DFT results

According to PBEsol ΔSCF on r²SCAN+rVV10 geometries, a Cl atom (in Cl4HMo; bonded to Mo; 5.1 Å above the adsorbate-free surface's top heavy atom) of reacted MoOCl4 (split into Cl4Mo (on H) and O (on Si)) on Si(100)-(2×1):H with H–Si–Si–H dimers (0.85 nm⁻² coverage) (remark: not checked against measurements; other products may be lower; less sure, as electrons probably drifted into a level that the hole pulls down) has a Cl 2p3/2 binding energy shift relative to Cl bonded to Mo in gas-phase MoOCl4 of -2.55 eV.
At the HSE06 ΔSCF on r²SCAN+rVV10 geometries level, a Cl atom (bonded to Mo; Cl-Mo 2.31 Å) of intact adsorbed MoO2Cl2 on (10-10)-oriented AlN whose outermost Al atoms each carry one NH2 and whose outermost N atoms each carry one H (1.08 nm⁻² coverage) (remark: not checked against measurements) shows a Cl 2p3/2 binding energy shift relative to Cl bonded to Mo in gas-phase MoO2Cl2 of -3.91 eV.